Calculated properties

We ran PBE+D3(BJ) on a neutral Cu vacancy (site 1 of 2) in Cu2GaAlS4 (space group I-4) (under +2.25% of biaxial strain in the (001) plane, 32-atom cell, from the pure elements) (remark: doubtful: it includes the strain energy of another functional's geometry) and found that its formation energy E_f is 0.86 eV.
We ran PBE on the (100) face of magnesium zinc oxide (MgZnO2) (space group Pmmn) (7.6 Å slab) and found that its ionisation energy is 4.81 eV.
We ran HSE06+D3(BJ) on CuAgTl2Sn4P8 (space group C2) (remark: doubtful: it includes the strain energy of another functional's geometry) and found that its CuTlSn2P4–AgTlSn2P4 mixing energy (I-4 endmembers as reference) is 4.436 meV per atom.
We ran GFN1-xTB (tight binding) on InGaAl4P6 (space group C222) and found that its G_Hill is 34.61 GPa, its E_VRH is 89.25 GPa, its Γ-point frequency of the computational cell's topmost phonon branch is 385.6 cm-1, its GaAl2P3–InAl2P3 mixing energy (I-4m2 endmembers as reference) is -18.37 meV per atom, its ν_VRH is 0.289 and its Vickers hardness (empirical model) is 5.225 GPa.